Simulation summary

O vacancy near the SiO2/Si0.75Ge0.25(001) interface, Si0.75Ge0.25 coherently strained to Si, 2.0 Å into the amorphous SiO2 from interface 1, total charge 0, reaction: Si-Si + NH3 → Si-NH2 + H-Si
functional: r2SCAN meta-GGA
remark: one path at one site in one model; an end point may not be fully relaxed; may include a change elsewhere in the stack; not checked against measurements
initial-state energy on the reaction path, measured from the bare neutral site and isolated NH3: -0.04 eV

regular Al-O bond near the interface of Al2O3 on As-terminated In0.5Ga0.5As(001), 1.0 Å into the amorphous Al2O3 from interface 1, the upper As-terminated (001) face of In0.5Ga0.5As against Al2O3, total charge 0, reaction: Al-O + NH3 → Al-NH2 + H-O
functional: r²SCAN+rVV10
remark: one path at one site in one model; the bonds that change differ from those named; an end point may not be fully relaxed; not checked against measurements
initial-state energy on the reaction path, measured from the bare neutral site and isolated NH3: -0.82 eV
ETS − E(site⁰) − E(NH3, gas): 2.01 eV